Calculated properties

ZnMe2 adsorbed on bare monoclinic HfO2(-111), coverage 0.76 per nm², intact / HSE06-D3//r2SCAN+rVV10 (remark: not checked against measurements) / adsorption energy (negative if bound): -1.30 eV
TaCl5 adsorbed on Cl-terminated Si(111), with one Cl on each top Si atom, coverage 0.87 per nm², intact / rev-vdW-DF2//r2SCAN+rVV10 (remark: not checked against measurements) / adsorption energy (negative if bound): -0.32 eV
adsorbed CH3CHCH2 on Ir(211) with preadsorbed CO at 7.3 per nm², 1.09 nm² cell / r2SCAN+rVV10//rev-vdW-DF2 (remark: the same calculation in rev-vdW-DF2 missed its lab check on clean surfaces; the layer rearranges into a higher form than its reference, and a lower one may exist; the layer has a lower arrangement that the search missed) / adsorption energy (negative if bound): -1.73 eV / change in adsorption energy from the clean surface (positive if weaker): 0.55 eV
C2H4 adsorbed at a hydroxylated wurtzite ZnO(0001) surface bearing 5.6 OH in bridging sites per nm², coverage 0.92 per nm², intact / r2SCAN+rVV10 (remark: not checked against measurements; the slab has an unscreened polarization field; a bond of the surface opens) / adsorption energy (negative if bound): -0.66 eV
MoI4 on Si-terminated Mo3Si(110) with 17.7 Mo atoms per nm² preadsorbed, 1.35 nm² cell / rev-vdW-DF2 (remark: this method missed its lab check on clean surfaces; an adsorbed state may be short-lived; it may split as it lands) / adsorption energy (negative if bound): -7.34 eV
MeSH adsorbed on bare monoclinic ZrO2(-111), coverage 0.75 per nm², intact / RPBE-D3//r2SCAN+rVV10 (remark: not checked against measurements; at best metastable, as a reacted form is lower in r2SCAN+rVV10) / adsorption energy (negative if bound): -0.89 eV
SiMe3(NMe2) adsorbed on bare NiO(100), coverage 0.73 per nm², intact / HSE06-D3//r2SCAN+rVV10 (remark: not checked against measurements; no Hubbard U) / adsorption energy (negative if bound): -1.30 eV
CH3 adsorbed on Si-terminated tetragonal MoSi2(112) precovered with 6.5 Br per nm², 1.24 nm² cell / rev-vdW-DF2 (remark: this method missed its lab check on clean surfaces; the surface itself rearranges; the layer rearranges into a higher form than its reference, and a lower one may exist; the layer has a lower arrangement that the search missed) / adsorption energy (negative if bound): -2.60 eV / change in adsorption energy from the clean surface (positive if weaker): 0.24 eV
adsorbed CH3 on Ru(0001) with preadsorbed CH2CHCH2 at 2.9 per nm², 1.02 nm² cell / optB88-vdW//rev-vdW-DF2 (remark: the same calculation in rev-vdW-DF2 missed its lab check on clean surfaces) / adsorption energy (negative if bound): -2.15 eV / change in adsorption energy from the clean surface (positive if weaker): 0.19 eV
octafluorocyclobutane adsorbed on Ge(100)-(2×1), with one H on each dimer atom, coverage 0.78 per nm², intact / HSE06-D3//r2SCAN+rVV10 (remark: not checked against measurements) / adsorption energy (negative if bound): -0.26 eV
MoF6 adsorbed on Mo(110) precovered with 5.3 CO per nm², 1.12 nm² cell / optB88-vdW//rev-vdW-DF2 (remark: the same calculation in rev-vdW-DF2 missed its lab check on clean surfaces; the layer rearranges into a higher form than its reference, and a lower one may exist; an adsorbed state may be short-lived) / adsorption energy (negative if bound): -2.56 eV / change in adsorption energy from the clean surface (positive if weaker): 0.24 eV
PH3 on the α-cristobalite SiO2(101) facet with 4.9 NH2 moieties per nm², coverage 0.61 per nm², intact / rev-vdW-DF2//r2SCAN+rVV10 (remark: not checked against measurements; the surface is metastable, as it has a lower form) / adsorption energy (negative if bound): -0.26 eV
Ni(EtCp)2 adsorbed on Ni/Si-terminated NiSi(111) precovered with 7.8 Ni per nm², 1.54 nm² cell / rev-vdW-DF2 (remark: this method missed its lab check on clean surfaces; an adsorbate's ring lies on the surface, and has nearly left its metal) / adsorption energy (negative if bound): -2.68 eV
AlI3 on Al-terminated ZrAl3(110) with the ZrAl₃-type (D0₂₃) structure / RPBE//rev-vdW-DF2 (remark: the same calculation in rev-vdW-DF2 missed its lab check; some starts fell apart, so it may be short-lived) / adsorption energy (negative if bound): -1.51 eV / formation energy (against Al(s), HI(g) and H2(g)): -4.18 eV
Si3H8 adsorbed on Ru/Si-terminated CsCl-type RuSi(110) precovered with 2.1 tmm per nm², 0.97 nm² cell, tmm: trimethylenemethane / optB88-vdW//rev-vdW-DF2 (remark: the same calculation in rev-vdW-DF2 missed its lab check on clean surfaces; an adsorbate has partly split; it may split as it lands) / adsorption energy (negative if bound): -3.30 eV / change in adsorption energy from the clean surface (positive if weaker): 0.18 eV
CHF3 on the bare MgO(100) surface, coverage 0.71 per nm², intact / r2SCAN+rVV10 (remark: not checked against measurements) / adsorption energy (negative if bound): -0.38 eV